Relaxed structures from a DFT study of Be on In's site at the P core of the perfect 60° dislocation in InP (F-43m)

They can include metastable forms and reference structures, such as a clean host or a free molecule. Learned potentials proposed many of the starting structures, and made any amorphous part.

The defect in the dipole's cell (BeIn287P288, charge -1), relaxed in r2SCAN:
576
Lattice="19.6787 -20.5315 -0.9592 23.5939 20.5315 0.4259 0 0 16.707" pbc="T T T"
P 23.929 -3.85 -0.061
In 19.041 -2.967 -0.065
In 26.341 -2.996 -0.056
P 16.698 -3.865 0.048
P 21.71 -7.257 0.126
P 29.092 -7.205 0.138
In 24.117 -6.412 0.092
P 31.573 -3.574 0.093
P 21.53 -17.534 0.212
In 24 -16.667 0.204
P 24.148 -14.095 0.224
In 26.602 -13.27 0.228
P 26.648 -10.677 0.192
In 21.781 -9.818 0.201
In 29.091 -9.827 0.216
In 16.902 -6.403 0.211
In 31.516 -6.235 0.192
P 11.414 -0.648 0.225
In 16.815 -16.681 0.272
P 16.954 -14.126 0.339
In 19.351 -13.24 0.264
P 19.379 -10.682 0.263
In 14.625 -9.844 0.4
P 14.55 -7.316 0.41
In 12.06 -3.087 0.442
In 34.2 -2.896 0.409
P 12.245 -10.709 0.537
In 9.824 -6.61 0.644
P 42.143 -0.467 0.585
In 37.471 0.436 0.618
P 34.996 -0.416 0.696
P 7.409 -7.33 0.769
P 9.798 -4.125 0.802
P 38.006 2.957 0.771
In 5.367 -2.903 0.936
In 33.451 4.067 0.943
In 35.861 7.307 0.892
P 33.443 6.573 1.004
P 6.106 -0.436 1.143
In 1.328 0.466 1.106
P 31.092 3.184 1.072
In 31.016 10.687 1.109
In 8.686 0.505 1.173
P 9.465 2.971 1.191
In 28.659 7.352 1.177
P 28.619 9.876 1.209
Be 11.934 3.705 1.269
P 11.797 6.022 1.256
P 26.311 6.421 1.304
In 14.133 7.146 1.317
P 14.197 9.785 1.256
P 21.485 9.812 1.341
In 16.627 10.649 1.324
In 23.882 10.693 1.308
P 16.719 13.241 1.327
P 23.953 13.25 1.347
In 26.347 14.159 1.3
P 16.843 2.962 1.438
In 26.442 3.876 1.356
P 19.112 6.389 1.38
In 21.513 7.248 1.368
In 19.164 14.085 1.367
P 19.399 16.65 1.436
P 26.553 16.706 1.397
In 21.859 17.545 1.44
P 14.904 -0.538 1.468
P 24.103 2.957 1.466
In 19.245 3.822 1.47
In 17.244 0.417 1.629
P 22.155 -0.464 1.721
P 29.318 -0.423 1.712
In 24.518 0.424 1.708
P 20.275 -3.849 2.042
In 22.657 -2.99 2.002
In 31.421 0.855 2.016
P 27.678 -3.812 2.069
In 15.487 -2.98 2.119
In 30.117 -2.901 2.118
P 25.374 -7.249 2.192
In 20.486 -6.399 2.208
In 27.8 -6.393 2.208
In 20.369 -16.661 2.304
P 20.529 -14.101 2.347
In 22.951 -13.238 2.311
P 30.288 -10.774 2.304
P 22.994 -10.669 2.291
In 25.419 -9.826 2.271
P 18.106 -7.27 2.298
P 32.728 -7.175 2.302
P 17.944 -17.57 2.351
In 15.81 -13.233 2.438
In 18.191 -9.817 2.356
P 15.809 -10.695 2.476
In 13.361 -6.473 2.513
In 35.197 -6.397 2.451
P 13.215 -3.955 2.516
P 35.389 -3.815 2.505
In 11.051 -9.903 2.643
In 37.907 -2.995 2.568
P 11.014 -7.397 2.715
P 38.565 -0.488 2.698
In 41.021 0.432 2.679
In 34.046 0.683 2.827
In 6.286 -6.432 2.875
In 8.774 -3.152 2.913
In 36.954 3.922 2.873
P 6.375 -3.9 3.002
P 34.56 3.164 3.01
P 37.016 6.449 2.965
In 32.26 7.377 3.109
P 2.46 -0.428 3.188
In 4.943 0.466 3.204
P 13.02 2.945 3.159
P 5.526 2.991 3.237
In 8.074 3.775 3.202
In 29.915 4.048 3.173
P 32.22 9.888 3.181
P 9.528 -0.715 3.285
In 13.48 0.377 3.348
P 8.121 6.369 3.275
P 29.869 6.556 3.252
In 10.611 7.108 3.273
In 13 10.724 3.321
In 27.445 10.729 3.31
P 15.444 6.361 3.418
In 25.11 7.28 3.396
P 17.858 9.803 3.417
P 25.068 9.83 3.389
In 20.275 10.661 3.43
P 27.482 13.266 3.375
In 22.778 14.112 3.442
P 27.645 3.009 3.45
In 15.466 3.765 3.463
In 22.886 3.837 3.543
P 22.733 6.394 3.459
In 17.859 7.223 3.457
P 20.361 13.229 3.452
P 23.01 16.669 3.52
In 25.434 17.594 3.493
P 20.508 2.966 3.575
P 18.531 -0.455 3.76
P 25.756 -0.475 3.832
In 20.902 0.423 3.773
In 28.073 0.496 3.762
P 23.929 -3.85 4.116
In 19.043 -2.969 4.11
In 26.341 -2.995 4.12
P 16.702 -3.873 4.221
P 21.711 -7.257 4.303
P 29.094 -7.211 4.31
In 24.117 -6.412 4.269
P 31.573 -3.575 4.269
P 21.536 -17.533 4.384
In 16.816 -16.681 4.448
In 24.008 -16.666 4.362
P 24.15 -14.095 4.397
In 26.603 -13.272 4.393
In 19.352 -13.24 4.44
P 19.38 -10.683 4.44
P 26.648 -10.68 4.366
In 21.782 -9.819 4.378
In 29.091 -9.837 4.377
In 16.905 -6.409 4.387
In 31.516 -6.237 4.366
P 11.425 -0.61 4.412
P 16.955 -14.126 4.516
In 14.625 -9.843 4.576
P 14.55 -7.315 4.587
In 12.069 -3.06 4.624
In 34.2 -2.896 4.585
P 12.246 -10.71 4.714
In 9.827 -6.597 4.819
P 42.144 -0.466 4.76
In 37.473 0.436 4.794
P 7.413 -7.325 4.944
P 34.999 -0.416 4.872
P 38.007 2.957 4.948
P 9.807 -4.11 4.973
In 5.357 -2.925 5.109
In 33.451 4.067 5.12
In 35.861 7.307 5.069
P 31.093 3.183 5.249
P 33.444 6.573 5.181
P 6.038 -0.443 5.316
In 8.573 0.402 5.339
In 1.33 0.468 5.277
In 31.018 10.692 5.285
P 9.222 2.907 5.357
In 11.815 3.594 5.353
P 11.778 6.246 5.425
In 28.66 7.354 5.354
P 14.207 9.821 5.431
P 28.621 9.878 5.386
In 26.443 3.877 5.533
P 26.311 6.422 5.48
In 14.185 7.199 5.488
In 21.51 7.245 5.544
P 21.483 9.808 5.517
In 16.64 10.666 5.499
In 23.88 10.69 5.484
P 23.949 13.248 5.523
P 16.724 13.254 5.503
In 19.17 14.09 5.543
In 26.343 14.154 5.475
P 14.888 -0.541 5.601
P 16.82 2.955 5.588
P 24.103 2.957 5.643
In 19.23 3.816 5.635
P 19.108 6.385 5.555
P 19.401 16.654 5.612
P 26.543 16.702 5.572
In 21.861 17.547 5.615
In 17.229 0.406 5.798
P 22.155 -0.465 5.897
P 29.318 -0.423 5.889
In 24.518 0.423 5.885
P 20.275 -3.849 6.22
P 27.678 -3.813 6.245
In 22.657 -2.991 6.179
In 31.421 0.854 6.196
In 15.489 -2.976 6.284
In 30.117 -2.901 6.295
In 25.421 -9.827 6.448
P 25.375 -7.25 6.369
In 20.487 -6.399 6.385
In 27.801 -6.395 6.381
P 17.947 -17.57 6.526
In 20.372 -16.661 6.478
P 20.531 -14.101 6.523
In 22.953 -13.238 6.486
P 22.996 -10.67 6.467
P 30.281 -10.734 6.494
In 18.192 -9.819 6.533
P 18.107 -7.272 6.476
P 32.729 -7.166 6.48
In 15.811 -13.234 6.615
In 35.2 -6.393 6.629
P 15.81 -10.696 6.653
In 13.361 -6.469 6.687
P 13.217 -3.95 6.695
P 35.39 -3.811 6.682
In 37.908 -2.994 6.745
In 11.05 -9.901 6.818
P 11.014 -7.395 6.889
P 38.565 -0.486 6.876
In 41.022 0.432 6.855
In 34.048 0.682 7.001
In 36.956 3.922 7.05
In 6.285 -6.436 7.051
In 8.774 -3.166 7.092
P 37.017 6.449 7.142
P 6.372 -3.904 7.178
P 34.561 3.164 7.186
In 29.914 4.047 7.35
In 32.26 7.378 7.285
P 2.445 -0.427 7.368
In 4.919 0.466 7.4
P 5.489 2.994 7.425
In 8.007 3.793 7.444
P 29.869 6.556 7.428
P 32.22 9.889 7.357
P 9.524 -0.727 7.455
P 13.123 2.843 7.527
P 8.11 6.38 7.458
In 10.579 7.171 7.5
In 13.005 10.736 7.504
In 27.444 10.727 7.486
In 13.552 0.265 7.586
P 27.643 3.009 7.628
P 15.448 6.365 7.597
P 22.731 6.392 7.635
In 17.866 7.228 7.635
In 25.109 7.278 7.572
P 17.859 9.807 7.594
P 25.066 9.829 7.566
In 20.278 10.662 7.607
P 20.362 13.23 7.629
P 27.48 13.264 7.551
In 22.778 14.112 7.619
P 20.499 2.966 7.746
In 15.539 3.773 7.662
In 22.88 3.836 7.716
P 23.007 16.669 7.697
In 25.43 17.592 7.671
P 18.527 -0.455 7.931
In 20.899 0.424 7.947
In 28.071 0.495 7.939
P 25.755 -0.477 8.009
P 23.929 -3.851 8.294
In 19.041 -2.97 8.287
In 26.341 -2.998 8.298
In 24.118 -6.413 8.447
P 16.699 -3.872 8.393
P 31.574 -3.571 8.447
P 26.647 -10.675 8.547
P 21.711 -7.257 8.481
P 29.092 -7.197 8.492
In 31.517 -6.231 8.546
P 21.525 -17.533 8.566
In 16.819 -16.681 8.625
In 23.989 -16.661 8.559
P 24.145 -14.092 8.579
In 26.595 -13.265 8.584
In 19.354 -13.24 8.619
P 19.381 -10.682 8.619
In 21.784 -9.819 8.556
In 29.084 -9.815 8.571
In 16.904 -6.408 8.563
P 11.42 -0.624 8.588
P 16.956 -14.127 8.692
In 14.625 -9.843 8.752
P 14.549 -7.315 8.762
In 12.058 -3.075 8.807
In 34.201 -2.894 8.763
P 12.245 -10.708 8.89
P 42.14 -0.466 8.939
In 9.825 -6.608 8.996
P 34.997 -0.414 9.05
In 37.473 0.436 8.972
P 7.41 -7.329 9.122
P 38.009 2.957 9.125
P 9.798 -4.123 9.154
In 35.861 7.308 9.245
In 5.356 -2.929 9.286
In 33.452 4.067 9.296
P 31.093 3.184 9.425
P 33.443 6.573 9.357
P 6.037 -0.446 9.495
In 8.574 0.389 9.514
In 1.322 0.468 9.461
P 9.217 2.9 9.548
In 28.658 7.352 9.53
In 31.016 10.688 9.462
In 11.804 3.593 9.63
P 11.777 6.245 9.609
P 14.208 9.822 9.609
P 28.618 9.876 9.562
In 26.438 3.875 9.709
P 19.111 6.387 9.733
P 26.31 6.421 9.657
In 14.188 7.201 9.671
In 21.513 7.247 9.721
P 21.484 9.81 9.695
In 16.642 10.668 9.677
In 23.881 10.691 9.661
P 23.95 13.248 9.7
P 16.724 13.254 9.68
In 19.17 14.091 9.721
In 26.344 14.153 9.652
P 26.542 16.701 9.749
P 14.908 -0.549 9.824
P 16.843 2.956 9.792
P 24.096 2.957 9.819
In 19.249 3.82 9.822
P 19.4 16.654 9.789
In 21.859 17.546 9.793
In 17.25 0.406 9.981
P 22.15 -0.463 10.074
P 29.318 -0.423 10.066
In 24.515 0.423 10.061
P 20.272 -3.847 10.398
P 27.678 -3.813 10.425
In 22.654 -2.989 10.356
In 31.421 0.854 10.367
P 25.375 -7.249 10.548
In 15.493 -2.993 10.467
In 30.117 -2.901 10.473
P 22.996 -10.67 10.647
In 25.421 -9.827 10.631
In 20.485 -6.398 10.562
In 27.801 -6.395 10.568
P 17.946 -17.57 10.706
In 20.371 -16.661 10.664
P 20.531 -14.101 10.703
In 22.953 -13.238 10.672
P 30.281 -10.735 10.673
In 18.19 -9.814 10.71
P 18.103 -7.265 10.655
P 32.729 -7.166 10.658
In 15.811 -13.234 10.791
P 15.81 -10.696 10.827
In 35.2 -6.393 10.807
In 13.359 -6.474 10.864
P 13.216 -3.956 10.874
P 35.39 -3.811 10.859
In 37.909 -2.994 10.923
In 11.05 -9.904 10.996
In 41.022 0.432 11.035
P 11.012 -7.398 11.068
P 38.566 -0.486 11.053
In 6.284 -6.438 11.229
In 34.046 0.683 11.181
In 36.956 3.922 11.226
In 8.77 -3.17 11.273
P 37.016 6.449 11.318
P 6.368 -3.906 11.356
P 34.561 3.164 11.362
P 2.447 -0.427 11.546
In 29.914 4.047 11.525
In 32.259 7.377 11.462
P 32.219 9.888 11.534
P 9.518 -0.731 11.632
In 4.923 0.465 11.584
P 5.491 2.993 11.607
In 8.01 3.79 11.646
P 8.112 6.378 11.638
P 29.868 6.556 11.605
In 10.58 7.17 11.694
In 25.109 7.278 11.749
P 25.066 9.829 11.743
In 13.005 10.737 11.685
In 27.443 10.727 11.664
P 27.479 13.263 11.728
In 13.56 0.271 11.801
P 13.125 2.847 11.782
P 27.643 3.009 11.802
P 15.449 6.368 11.777
P 22.732 6.393 11.813
In 17.867 7.23 11.813
P 17.86 9.809 11.771
In 20.279 10.663 11.784
P 20.362 13.23 11.806
In 22.778 14.113 11.797
In 25.431 17.592 11.85
P 20.499 2.969 11.937
In 15.542 3.777 11.858
In 22.88 3.837 11.898
P 23.008 16.669 11.874
P 18.527 -0.451 12.12
In 20.9 0.426 12.129
In 28.072 0.496 12.115
P 25.755 -0.475 12.185
P 23.928 -3.849 12.469
In 19.04 -2.967 12.467
In 26.34 -2.995 12.475
In 24.117 -6.411 12.623
P 16.694 -3.859 12.587
P 31.574 -3.575 12.624
P 21.535 -17.533 12.746
P 26.649 -10.681 12.727
In 21.782 -9.818 12.733
P 21.71 -7.256 12.656
P 29.094 -7.211 12.673
In 16.901 -6.399 12.745
In 31.516 -6.237 12.726
In 16.816 -16.68 12.803
In 24.006 -16.666 12.752
P 24.15 -14.095 12.759
In 26.604 -13.273 12.773
In 19.351 -13.239 12.795
P 19.379 -10.681 12.794
In 29.092 -9.836 12.764
P 11.415 -0.629 12.763
P 16.954 -14.125 12.869
In 14.626 -9.846 12.928
P 14.551 -7.318 12.937
In 34.201 -2.896 12.941
In 12.053 -3.079 12.984
P 12.246 -10.71 13.067
P 42.145 -0.466 13.118
In 37.474 0.436 13.148
In 9.824 -6.607 13.176
P 35 -0.417 13.226
P 7.409 -7.329 13.3
P 9.793 -4.121 13.337
P 38.007 2.957 13.302
In 35.861 7.306 13.421
In 5.356 -2.925 13.465
In 33.451 4.067 13.473
P 33.443 6.572 13.534
In 1.331 0.467 13.644
P 31.092 3.183 13.601
In 31.016 10.688 13.639
P 6.044 -0.445 13.675
In 8.587 0.394 13.697
P 9.229 2.902 13.739
In 28.659 7.353 13.707
P 28.619 9.876 13.739
P 11.78 6.245 13.793
P 26.311 6.421 13.834
P 14.208 9.823 13.788
In 23.88 10.691 13.838
In 26.343 14.154 13.83
In 11.822 3.594 13.912
In 26.442 3.876 13.886
P 19.11 6.389 13.911
In 14.186 7.202 13.855
In 21.512 7.247 13.899
P 21.484 9.81 13.872
In 16.641 10.668 13.855
P 23.949 13.248 13.877
P 16.725 13.255 13.858
In 19.17 14.091 13.898
P 26.543 16.702 13.927
P 14.883 -0.508 14.045
P 16.822 2.966 13.996
P 24.102 2.957 13.996
In 19.234 3.823 14.009
P 19.401 16.655 13.967
In 21.862 17.547 13.972
P 29.319 -0.423 14.242
In 17.239 0.418 14.164
In 24.518 0.424 14.238
P 22.154 -0.463 14.251
In 22.656 -2.99 14.532
In 31.421 0.855 14.55
P 20.274 -3.847 14.574
P 27.677 -3.811 14.599
In 30.117 -2.901 14.649
P 25.374 -7.249 14.723
In 20.485 -6.398 14.739
In 27.799 -6.393 14.74
In 15.481 -2.963 14.657
In 20.368 -16.661 14.837
In 22.951 -13.237 14.846
P 22.994 -10.669 14.822
In 25.419 -9.826 14.806
P 18.104 -7.268 14.83
P 32.728 -7.175 14.836
P 17.943 -17.57 14.882
P 20.529 -14.101 14.877
P 30.288 -10.775 14.862
In 18.19 -9.815 14.886
In 15.81 -13.233 14.969
P 15.809 -10.695 15.006
In 13.363 -6.48 15.039
In 35.198 -6.397 14.985
P 13.218 -3.963 15.044
P 35.389 -3.815 15.036
In 37.907 -2.995 15.1
In 11.05 -9.905 15.172
P 11.014 -7.399 15.245
P 38.565 -0.487 15.23
In 41.021 0.432 15.211
In 6.283 -6.437 15.407
In 34.048 0.681 15.354
In 36.954 3.922 15.403
P 6.364 -3.905 15.536
In 8.763 -3.163 15.456
P 34.56 3.163 15.539
P 37.016 6.449 15.495
In 32.26 7.376 15.639
P 2.462 -0.428 15.726
In 29.915 4.047 15.702
P 32.219 9.887 15.711
P 9.508 -0.726 15.823
In 4.947 0.466 15.775
P 5.523 2.991 15.792
P 8.123 6.367 15.819
P 29.869 6.555 15.782
In 27.443 10.727 15.841
In 8.071 3.772 15.88
In 10.611 7.106 15.921
In 25.11 7.279 15.926
P 17.859 9.807 15.948
P 25.067 9.829 15.92
In 13 10.723 15.868
P 27.479 13.263 15.905
In 13.521 0.38 16.007
P 27.644 3.009 15.98
P 15.448 6.367 15.956
P 22.733 6.394 15.99
In 17.861 7.228 15.991
In 20.277 10.663 15.962
P 20.362 13.23 15.984
In 22.779 14.113 15.974
In 25.435 17.594 16.029
P 13.019 2.945 16.15
P 20.507 2.967 16.108
In 15.471 3.773 16.052
In 22.886 3.838 16.072
P 23.011 16.67 16.052
P 18.53 -0.453 16.292
In 20.902 0.424 16.304
In 28.072 0.496 16.292
P 25.756 -0.475 16.362
